Calculated properties

In2GaS4 (P3m1), 2D slab, layer count 1
functional: r2SCAN+D4
remark: doubtful: it includes the strain energy of another functional's geometry
ΔH_f: -0.66 eV atom⁻¹

Mg2Hg2SeTe3 (Pm)
functional: B3LYP
theoretical band gap: 1.13 eV

indium(II) telluride (InTe) (R3m), 2D slab, layer count 1
functional: HSE06@PBE
VBM depth below vacuum: 5.80 eV

WAs (P63mc), (10-10) surface, 7.9 Å film
functional: PBE
nearest-neighbor distance averaged over all atoms: 2.524 Å
z_max − z_min of the slab's atomic positions: 5.349 Å
shortest interatomic distance d_min: 2.470 Å

CrAlO2Cl2 (Pmm2), sheet, 1 layer
functional: PBE
remark: doubtful
VBM depth below vacuum: 5.99 eV

ScZn2Te3H(11-20) surface (P-6m2), slab thickness = 3.9 Å
functional: PBEsol
EA: 4.86 eV

ScGa2AlN4 (P-42m)
functional: HSE06
theoretical max. energy gap near E_F: 3.665 eV
theoretical E_LUMO − E_HOMO: 3.665 eV

Al2InGa3Sb6(010) surface (Cm), slab thickness = 19.7 Å
functional: PET-MAD-S 1.6+D3(BJ) (machine-learned potential)
surface formation energy: 0.73 J/m2